DFT results

[rev-vdW-DF2//r2SCAN+rVV10] GaEt3 adsorbed on amorphous InGaZnO4 with 6.9 OH per nm², coverage 0.86 per nm², intact (remark: not checked against measurements; one small patch, and a learned potential made the glass; the surface is metastable, as it has a lower form): binding energy to the surface (negative if bound) = -1.24 eV
[spin-polarized r2SCAN+rVV10 on geometries relaxed without spin] a shorted capacitor of tetragonal (P4mm) BaTiO3 (001) between Ir-ended IrAl(001) electrodes, 17 cation planes thick, ending in BaO, CsCl-type IrAl strained to fit the film, abrupt single-domain model (remark: the same calculation in HSE06 missed its lab check; the electrode is strained by up to 6.2%; carriers spilled into the film in r2SCAN+rVV10, so barriers and fields reflect a pinned band edge, not the interface): electron SBH at the interface on the tail side of the polarization vector = -0.32 eV, Φn (P pointing toward the interface) = 0.67 eV, hole barrier height for polarization directed away from the interface = 2.56 eV, Schottky barrier for holes ΦBp (P toward the contact) = 1.58 eV
[transition-state theory on r2SCAN+rVV10] bare TiN(100), tetrakis(dimethylamido)hafnium adsorbed on a full inhibitor layer of butanethiol (bound by BuSH → C4H9S* + ½ H2; 5.6 per nm²), 1.78 nm² cell, gas at 10 Pa (remark: not checked against measurements; its electronic state is in doubt; the reference layer relaxed to a lower form; with estimated vibrations): common logarithm of the fraction of sites occupied by the intact molecule at equilibrium at 250 °C, disregarding reactions = -10.8
[r2SCAN molecular dynamics] bare amorphous HfO2, recoil ejection of O from the surface, topmost O, bonded to 2 Hf atoms of the slab, initial velocity along the outward normal, 1.19 nm² supercell, T = 0 K (remark: not checked against measurements; a learned potential made the glass): estimated outward kinetic energy Ek retained by the oxygen atom after ejection by a recoil of 10.46 eV = 0.33 eV, estimated outward kinetic energy Ek retained by the oxygen atom after ejection by a recoil of 13.7 eV = 3.75 eV
[transition-state theory on optB88-vdW//r2SCAN+rVV10 (no better than guessing on published processes)] bare Ru(0001) surface relative to amorphous SiO2 with 4.1 OH nm⁻², initial uptake of bis(2,4-dimethylpentadienyl)ruthenium after the inhibitor aniline (100 Pa; a full layer wherever it stays), precursor gas at 10 Pa (remark: r2SCAN+rVV10 missed its lab check on sticking probabilities; first steps on ideal surfaces, not a film's selectivity; one patch of a glass that a learned potential made; the slab has a lower form; this approach missed its lab check on selectivity; uptake on Ru(0001) may be too high; uptake on SiO2 is rough): log10 uptake rate on Ru(0001) minus log10 uptake rate on SiO2 at 250 °C = -0.8, log10 uptake rate on Ru(0001) minus log10 uptake rate on SiO2 at 350 °C = -1.3
[r2SCAN ΔSCF] tetragonal SrTiO3 in I4/mcm, vacancy of O next to a vacancy of Sr, charge 0, on the O site with 2 Ti at 1.96 Å and 4 Sr at 2.67 to 2.85 Å, atom: Ti with 5 O at 1.78 to 1.97 Å, 2.1 Å from the defect (remark: such values missed their lab check, which had only other elements): ΔBE(Ti 2p) vs. defect-free bulk = -0.24 eV, initial-state contribution to the Ti 2p core-level shift relative to the perfect crystal = -0.35 eV, final-state term of the Ti 2p CLS (referenced to the defect-free bulk) = 0.11 eV
[RPBE//rev-vdW-DF2] Al(CH3)3Cl adsorbed on Mo(110) (remark: the same calculation in rev-vdW-DF2 missed its lab check; a pose with a barely broken bond is lower; some starts fell apart, so it may be short-lived): formation energy referenced to solid Al and gas-phase CH4, HCl and H2 = 0.61 eV
[ωB97M-V/SMD//B3LYP-D4] the second transition state in the aqueous cleavage of the Nb-N bond of NbO(OH)2-NHNbO(OH)2 (a cluster model of the oxidised surface of a nitride of Nb) by H2O2 (keeping its O-O bond), 3 further explicit waters, etchant at 1 mol/L, a path on which the metal first binds the new group; at this point: H transfer: Nb–N(leaving group) Wiberg bond index = 0.53, IAO partial charge of the central Nb = 1.82 e, q_IAO(leaving N) = -0.96 e